DFT results

Na₂Cs₃I₃Cl₂ (space group I4/mmm) was studied in r2SCAN+rVV10, where its electron effective mass equals 0.37 m_e.

Zn3BeO4 (space group I-42m) was studied in r²SCAN, where its electron effective mass equals 0.30 m_e.

SrSnAs₂O₈ (space group P3̄) was studied in r²SCAN, where its electron effective mass equals 0.45 m_e.

C₂₂H₂₂N₂O₆ (space group P1̄) was studied in r2SCAN+rVV10, where its electron effective mass equals 5.70 m_e.